{"formula": "CuGaGe2N4", "sg": "#82", "xc": "r2SCAN+rVV10", "G-modulus [GPa]": 99, "elastic modulus [GPa]": 256}
{"formula": "LiCaMgAlS4", "sg": "#7", "xc": "GGA-PBEsol", "G-modulus [GPa]": 23, "elastic modulus [GPa]": 57}
{"formula": "Zn2SiO4", "sg": "R-3", "xc": "r²SCAN", "G-modulus [GPa]": 36, "elastic modulus [GPa]": 99}
{"formula": "AcVO4", "sg": "#14", "xc": "r2SCAN+U", "G-modulus [GPa]": 41, "elastic modulus [GPa]": 109}
{"formula": "Cs2AgAl3Te6", "sg": "#15", "xc": "r²SCAN", "G-modulus [GPa]": 10, "elastic modulus [GPa]": 27}
{"formula": "La2Pd5GaO2", "sg": "#139", "xc": "r²SCAN", "G-modulus [GPa]": 26, "elastic modulus [GPa]": 72}
{"formula": "HfZrOs2", "sg": "#123", "xc": "r²SCAN", "G-modulus [GPa]": 120, "elastic modulus [GPa]": 307}
{"formula": "CrO2", "sg": "#60", "xc": "r2SCAN+rVV10", "G-modulus [GPa]": 130, "elastic modulus [GPa]": 332}
{"formula": "CuCrS2", "sg": "#166", "xc": "r2SCAN+rVV10", "G-modulus [GPa]": 23, "elastic modulus [GPa]": 64}
{"formula": "Sn4Te3Se", "sg": "Pm", "xc": "r2SCAN+rVV10", "G-modulus [GPa]": 17, "elastic modulus [GPa]": 42}
{"formula": "Cs2Sr2SbAsO6", "sg": "#4", "xc": "r²SCAN", "G-modulus [GPa]": 11, "elastic modulus [GPa]": 31}
{"formula": "Y3Pt3InSb2", "sg": "#44", "xc": "r²SCAN", "G-modulus [GPa]": 40, "elastic modulus [GPa]": 105}
{"formula": "Tc5BeSi2", "sg": "I4/mcm", "xc": "r²SCAN", "G-modulus [GPa]": 120, "elastic modulus [GPa]": 314}
{"formula": "grossite CaAl4O7", "xc": "r²SCAN", "G-modulus [GPa]": 49, "elastic modulus [GPa]": 129}
{"formula": "Au3AsS3", "sg": "#215", "xc": "r2SCAN+rVV10", "G-modulus [GPa]": 5, "elastic modulus [GPa]": 13}
{"formula": "Sc2SbN", "sg": "#194", "xc": "r²SCAN", "G-modulus [GPa]": 56, "elastic modulus [GPa]": 145}
{"formula": "CaFeB4", "sg": "#55", "xc": "r²SCAN", "G-modulus [GPa]": 184, "elastic modulus [GPa]": 414}
{"formula": "WFe2Zn", "sg": "Fm-3m", "xc": "r²SCAN", "G-modulus [GPa]": 101, "elastic modulus [GPa]": 255}
{"formula": "Na6SrCaFe4(PO4)6", "sg": "R-3", "xc": "r2SCAN+U", "G-modulus [GPa]": 26, "elastic modulus [GPa]": 71}
{"formula": "Mn2NSe", "sg": "#63", "xc": "r²SCAN", "G-modulus [GPa]": 20, "elastic modulus [GPa]": 50}
{"formula": "TiTaPt4Zn2", "sg": "P4/mmm", "xc": "r²SCAN", "G-modulus [GPa]": 67, "elastic modulus [GPa]": 182}
{"formula": "CaO2", "sg": "C2/c", "xc": "r2SCAN+rVV10", "G-modulus [GPa]": 48, "elastic modulus [GPa]": 124}
{"formula": "Gd2O3", "sg": "#12", "expt.": "Gd2O3 (cubic, Ia-3): Young's modulus 124 GPa; Gd2O3 (monoclinic, C2/m): shear modulus 58 GPa (polycrystal, 293 K, zero porosity, read from graph)", "xc": "r²SCAN", "G-modulus [GPa]": 57, "elastic modulus [GPa]": 151}
{"formula": "CsAu3In6", "sg": "#166", "xc": "r²SCAN", "G-modulus [GPa]": 14, "elastic modulus [GPa]": 37}